First-principles data

Q: What does DFT-r2SCAN give for Ca2MgPoO6 (P21/c)?
A: The mean Bader effective charge Q<sub>B</sub> of Ca is 1.61 e, the mean Bader effective charge Q<sub>B</sub> of Mg is 1.77 e, the mean Bader effective charge Q<sub>B</sub> of Po is 2.99 e and the mean Bader effective charge Q<sub>B</sub> of O is -1.33 e.

Task: estimate the r2SCAN+rVV10 result for Fr<sub>2</sub>YbI<sub>4</sub> (I4/mmm).
Answer: conduction-band effective mass 0.34 mₑ

Q: What does r2SCAN+U give for TlBa<sub>2</sub>Cr<sub>2</sub>F<sub>11</sub> (I4/mmm)?
A: The Bader volume averaged over Tl sites is 33.3 Å3, the Bader volume averaged over Ba sites is 22.5 Å3, the Bader volume averaged over Cr sites is 7.4 Å3 and the Bader volume averaged over F sites is 14.7 Å3.

Task: estimate the DFT-r2SCAN result for Sc<sub>2</sub>Co<sub>3</sub>Zn (P6<sub>3</sub>/mmc).
Answer: imaginary part of the interband dielectric function at 3 eV 12 and imaginary part of the interband dielectric function at 5 eV 6.9